Crystal  Symmetry  System  Theory  Remark  Result
LiNbO3-type MgTiO3  R3c  V substituting for Ti, 1 in 8  HSE  doubtful: it includes the strain energy of another functional's geometry  ΔE_sub 2.13 eV
(110)-oriented HfNbMnCo surface  F-43m  6.5 Å film  HSE  doubtful: it includes the strain energy of another functional's geometry  specific surface energy 1.85 J/m²
RbSrSb  P4/nmm  -  optB88-vdW  -  stiffness matrix element C44 4.48 GPa; ν_VRH 0.308; polycrystalline longitudinal sound velocity 2.721 km s⁻¹; aggregate shear-wave velocity VS 1.433 km s⁻¹; Debye temperature ΘD from the average sound velocity 133.2 K
(100)-oriented AgCuTeO surface  P4/nmm  11.3 Å film  PBEsol+DMFT  -  largest paramagnetic-state d-shell local moment at long times 0.372 μB; largest instantaneous d-shell moment m_inst 0.860 μB; quasi-particle mass in units of the bare band mass 1.412
Mg4TiIn  Amm2  -  GGA-PBEsol  -  cell volume per atom 21.1 A^3/atom
MnVP2O8F2  P-1  neutral O-site vacancy (v_O) (site 1 of 4), 28-atom cell  CAM-B3LYP  -  calculated maximum gap around the Fermi energy 6.547 eV; calculated energy separation between the highest filled and lowest empty states 6.547 eV; net spin magnetic moment per cell 10 μB; largest atomic spin magnetic moment 3.435 μB
InGaS3  P61  Sn substituting for In (SnIn), 1 in 6  r²SCAN  -  net spin magnetic moment per cell 1 μB; largest atomic spin magnetic moment 0.204 μB
TaNb3Co8  P3m1  neutral Nb vacancy (next to 12 Co and 4 Nb), 36-atom cell, from the pure elements  r²SCAN  -  formation energy E_f 2.26 eV
Li2TlI3  P-4m2  -  HSE  -  unit-cell parameter a 4.385 Å; cell length c 10.88 Å; mass per unit volume 4.753 g/cm3; nearest-neighbor distance averaged over all atoms 2.923 Å; mean nearest-neighbour (NN) distance of iodine for a coordination number of 2 2.773 Å
Fe4PdNi5  Pmmm  (110) surface, 8.2 Å film  HSE03  -  electronic density of states near the Fermi level (within about 0.2 eV) 0.356 states/eV per atom; spin polarization near EF -34.38 %; largest atomic spin magnetic moment 3.371 μB
(110)-oriented LiInF3 surface  P-1  8.8 Å film  r²SCAN  doubtful: it includes the strain energy of another functional's geometry  specific surface energy 0.83 J/m²
Zr3As2  -  (001) film, about 10 Å thick, with Hf for the outermost Zr  HSE  -  calculated bandgap 0.00 eV
ordered LaAs0.5Sb0.5  P63/mmc  neutral Sb-site vacancy (VSb), 32-atom cell, from the pure elements  HSE  doubtful: it includes the strain energy of another functional's geometry  formation energy E_f 3.08 eV
C15 LaCo2  -  -  r²SCAN+rVV10  -  magnetization M 0.51 μB per atom
FeCo2Pt  I-4m2  -  GGA-PBEsol  -  stiffness matrix element C12 196.9 GPa; stiffness matrix element C13 187.9 GPa; stiffness matrix element C33 340.9 GPa; stiffness matrix element C44 137.4 GPa; largest atomic spin magnetic moment 2.736 μB; ν_VRH 0.305
GaAlAsSb  P-4m2  neutral Sb-on-Al antisite (next to 4 As), 32-atom cell, from the pure elements  GGA-PBEsol  -  formation energy E_f 2.16 eV
CuZnF5  C2/c  Cl substituting for F (ClF) (site 1 of 3), 1 in 20  DFT-LDA  not the ground state; doubtful: it includes the strain energy of another functional's geometry  ΔE_sub 1.79 eV
ScIn5CN5  P1  far pair  PBEsol0  doubtful: the moment doesn't fit the electron count, so bands are partly filled on this k-mesh  calculated maximum gap around the Fermi energy 0.407 eV; calculated energy separation between the highest filled and lowest empty states 0.000 eV; net spin magnetic moment per cell 1.5 μB; largest atomic spin magnetic moment 0.604 μB
InSb5Se4Te5  Cm  -  r²SCAN+D3(BJ)  doubtful  me* 0.52 m_0
NbCuSn  Pnma  -  GGA-PBEsol  -  electronic density of states near the Fermi level (within about 0.4 eV) 0.337 states/eV per atom
TlAsTe2  R3m  (11-20) surface, 8.3 Å film  optB88-vdW  -  electron affinity χ 3.76 eV
Nb14WRh  Cmmm  -  optPBE-vdW  -  electronic density of states near the Fermi level (within about 0.4 eV) 1.084 states/eV per atom
LiSrP  P63/mmc  neutral P-site vacancy (VP), 24-atom cell, from the pure elements  DFT-LDA  doubtful  formation energy E_f 4.40 eV
Cu2RuBr6  R-3  -  HSE  -  largest atomic spin magnetic moment 0.833 μB
Ti2NbMo5  I4/mmm  neutral Mo on the Nb site (MoNb), 32-atom cell, from the pure elements  r²SCAN+D3(BJ)-ATM  -  formation energy E_f -0.09 eV
ordered BiSbSTe1.5Se0.5  Cm  -  SCAN  -  me* 0.28 m_0
(010)-oriented Cu2HgSiSSe3 surface  Cm  4.0 Å film  PBEsol+U  doubtful: it includes the strain energy of another functional's geometry  specific surface energy 0.41 J/m²
ordered TaW1.5Mo0.5N3  Cm  neutral Ta on the W site (TaW) (site 3 of 3), 36-atom cell, from the pure elements  r²SCAN  -  formation energy E_f -2.17 eV
CaYSe2  R-3m  P substituting for Se (PSe), 1 in 14  HISS  -  electronic density of states near the Fermi level (within about 0.4 eV) 0.296 states/eV per atom
(010)-oriented Y6C2PS3 surface  C2/m  5.6 Å film  vdW-DF2  -  electronic density of states near the Fermi level (within about 0.2 eV) 0.426 states/eV per atom
(0001)-oriented CmCl3 surface  P63/m  8.2 Å film  HISS  -  IP 8.36 eV
Zr4RuAlC2  P-6m2  -  OFR2  doubtful: it includes the strain energy of another functional's geometry  ΔHf -0.65 eV per atom